Computed values

According to DFT (LDA), Ru₂AgNi (space group P4mm, #99) has a density of states within about 0.2 eV of the Fermi level of 1.108 states/eV per atom and a mean Fermi velocity of 3.414 10⁵ m/s.

At the mBEEF level, Ba2Au2Sn (space group Immm) (-1.5% biaxial strain in the (100) plane) shows a density of states within about 0.2 eV of the Fermi level of 0.292 states/eV per atom.

According to DFT (LDA), WMoPt2 (space group P4/mmm) has a density of states within about 0.2 eV of the Fermi level of 0.842 states/eV per atom and a mean Fermi velocity of 4.234 10⁵ m/s.

At the SCAN+rVV10 level, TiCu₂Pt₂ (space group I4/mmm, #139) shows a density of states within about 0.2 eV of the Fermi level of 0.521 states/eV per atom.

At the DFT (r2SCAN) level, AgCu₂Zn₄ (space group I4/mmm, #139) (cell parameters taken from MgCu₂Zn₄) shows a density of states within about 0.2 eV of the Fermi level of 0.220 states/eV per atom.

At the r2SCAN+rVV10 level, VB (space group Pnma) shows a density of states within about 0.2 eV of the Fermi level of 0.246 states/eV per atom.

At the HSEsol level, K₂WOCl₅ (space group I4mm, #107) shows a density of states within about 0.2 eV of the Fermi level of 0.352 states/eV per atom.

According to DFT (r2SCAN), HfTiGa₂ (space group P4/mmm, #123) has a density of states within about 0.2 eV of the Fermi level of 0.575 states/eV per atom, a mean Fermi velocity of 5.477 10⁵ m/s, a Drude plasma energy (mean over directions) of 5.528 eV, a Drude plasma energy (in the basal plane) of 5.862 eV, a Drude plasma energy (along c) of 4.793 eV and a resistivity times mean free path, ρλ (mean over directions) of 9.661 10⁻¹⁶ Ω m².

At the rVV10+SOC level, Hf₂VSe₄Te₂ (space group P3m1, #156) (cell parameters taken from Hf₂SnSe₄Te₂) shows a density of states within about 0.2 eV of the Fermi level of 0.424 states/eV per atom, a largest spin moment on one atom of 1.512 μB and a largest orbital moment on one atom, in size of 0.040 μB.

According to r2SCAN+SOC, Ba₃Sr (space group I4/mmm, #139) has a density of states within about 0.2 eV of the Fermi level of 1.635 states/eV per atom and a mean Fermi velocity of 2.073 10⁵ m/s.

At the DFT (LDA) level, FeCo2AlC (space group P4/mmm) shows a density of states within about 0.2 eV of the Fermi level of 0.957 states/eV per atom, a spin polarisation near the Fermi level of -15.53 % and a largest spin moment on one atom of 0.204 μB.

At the HSEsol level, indium(I) selenide (space group P3̄m1, #164) (-1.5% isotropic strain within the (112̄0) plane) shows a density of states within about 0.2 eV of the Fermi level of 0.278 states/eV per atom and a mean Fermi velocity of 9.198 10⁵ m/s.